First-principles data

Calculations on SnTeY2 (#166) with r²SCAN+rVV10 yield an abs. cross section per particle volume (small sphere in water, 400–700 nm) of 15 μm²/μm³ and an abs. cross section per particle volume (small sphere in water, 700–1350 nm) of 6.2 μm²/μm³.
Calculations on Au3La2Pt2 (#12) with DFT-r2SCAN yield an abs. cross section per particle volume (small sphere in water, 400–700 nm) of 15 μm²/μm³ and an abs. cross section per particle volume (small sphere in water, 700–1350 nm) of 6.9 μm²/μm³.
With DFT-r2SCAN, we obtain for ZrGaAl (P-6m2) an abs. cross section per particle volume (small sphere in water, 400–700 nm) of 11 μm²/μm³ and an abs. cross section per particle volume (small sphere in water, 700–1350 nm) of 5.5 μm²/μm³.
With DFT-r2SCAN, we obtain for Ca5Pt3 (P63/mcm) an abs. cross section per particle volume (small sphere in water, 400–700 nm) of 30 μm²/μm³ and an abs. cross section per particle volume (small sphere in water, 700–1350 nm) of 5.6 μm²/μm³.
With DFT-r2SCAN, we obtain for Sr3Zn4 (Immm) an abs. cross section per particle volume (small sphere in water, 400–700 nm) of 41 μm²/μm³ and an abs. cross section per particle volume (small sphere in water, 700–1350 nm) of 5.7 μm²/μm³.
With r²SCAN+U, we obtain for Fe2La2O7 (#227) an abs. cross section per particle volume (small sphere in water, 400–700 nm) of 12 μm²/μm³ and an abs. cross section per particle volume (small sphere in water, 700–1350 nm) of 14 μm²/μm³.
With r²SCAN+rVV10, we obtain for BiIn2Y (#123) an abs. cross section per particle volume (small sphere in water, 400–700 nm) of 13 μm²/μm³ and an abs. cross section per particle volume (small sphere in water, 700–1350 nm) of 3.2 μm²/μm³.
Calculations on AlAu3Sc4 (#166) with DFT-r2SCAN yield an abs. cross section per particle volume (small sphere in water, 400–700 nm) of 19 μm²/μm³ and an abs. cross section per particle volume (small sphere in water, 700–1350 nm) of 8.8 μm²/μm³.
Calculations on Cu2Au6Zn (P42/mnm) with DFT-r2SCAN yield an abs. cross section per particle volume (small sphere in water, 400–700 nm) of 29 μm²/μm³ and an abs. cross section per particle volume (small sphere in water, 700–1350 nm) of 1.2 μm²/μm³.
Calculations on LiPaPt6 (P4/mmm) with DFT-r2SCAN yield an abs. cross section per particle volume (small sphere in water, 400–700 nm) of 10 μm²/μm³ and an abs. cross section per particle volume (small sphere in water, 700–1350 nm) of 4.3 μm²/μm³.
Calculations on B6NbTi4 (#65) with DFT-r2SCAN yield an abs. cross section per particle volume (small sphere in water, 400–700 nm) of 13 μm²/μm³ and an abs. cross section per particle volume (small sphere in water, 700–1350 nm) of 5.0 μm²/μm³.
Calculations on Ge2NiZr (#129) with DFT-r2SCAN yield an abs. cross section per particle volume (small sphere in water, 400–700 nm) of 14 μm²/μm³ and an abs. cross section per particle volume (small sphere in water, 700–1350 nm) of 4.9 μm²/μm³.
Calculations on InMg3Pd2 (#123) with DFT-r2SCAN yield an abs. cross section per particle volume (small sphere in water, 400–700 nm) of 17 μm²/μm³ and an abs. cross section per particle volume (small sphere in water, 700–1350 nm) of 3.1 μm²/μm³.
Calculations on GaPt2Sc2 (#71) with DFT-r2SCAN yield an abs. cross section per particle volume (small sphere in water, 400–700 nm) of 18 μm²/μm³ and an abs. cross section per particle volume (small sphere in water, 700–1350 nm) of 7.5 μm²/μm³.
With DFT-r2SCAN, we obtain for AgCa5Sn4 (#123) an abs. cross section per particle volume (small sphere in water, 400–700 nm) of 29 μm²/μm³ and an abs. cross section per particle volume (small sphere in water, 700–1350 nm) of 3.5 μm²/μm³.
With DFT-r2SCAN, we obtain for Ga2Pt2ScZn2 (#166) an abs. cross section per particle volume (small sphere in water, 400–700 nm) of 18 μm²/μm³ and an abs. cross section per particle volume (small sphere in water, 700–1350 nm) of 6.4 μm²/μm³.